compound, symmetry, system, method, result
tetragonal calcium platinum nickel germanide (Ca2Pt3NiGe4), "P-4m2, no. 115", -, r2SCAN, density of states within about 0.4 eV of the Fermi level 0.467 states/eV per atom
monoclinic intermetallic Ni7In3(010), "C2/m, no. 12", 7.6 Å film, r2SCAN-L, work function 4.44 eV